First-principles data

r2SCAN gives a Zn atom (bonded to 5 O; to 4 O without the defect; 2.54 Å from the defect) at interstitial H (charge -1; as a hydroxyl; nearest metals Zn at 2.5 Å, Zn at 2.5 Å, Ga at 2.7 Å, In at 2.9 Å and Ga at 3.0 Å) in amorphous InGaZnO$_{4}$ (a-InGaZnO$_{4}$) (remark: such values missed their lab check; a learned potential made the glass; it may ionize in a larger cell; metals trap two of the electrons, and in HSE06 such forms are almost never as stable as charge +1) a ⁶⁷Zn quadrupolar coupling constant C_Q of -24.1 MHz and an EFG tensor asymmetry of 0.67.